Computed values

crystal, case, method, remark, result
cubic Y2O3, "V_Y, 6-coordinate Y site, mean Y–O bond length 2.28 Å, spin-only moments 1 μB (charge 0) and 0 μB (charge -1)", HSE06, one charge is never the lowest (negative U), ε(0/−) − Ev 2.05 eV; Ec − ε(0/−) 3.60 eV
clean (0001) surface of β-Si3N4, "Zr atom (bonded to 4 N, and to 3 N of the surface) of intact adsorbed Zr(NEtMe)4, at a coverage of 0.67/nm²", HSE06 ΔSCF on r2SCAN+rVV10 geometries, "not checked against measurements; the surface is metastable, as it has a lower form; partly dissociated, with a bond stretched by over 18%; less sure for a transition metal in a compound", core-level Zr 3d5/2 binding-energy shift (relative to Zr bonded to 4 N in gaseous Zr(NEtMe)4) 2.01 eV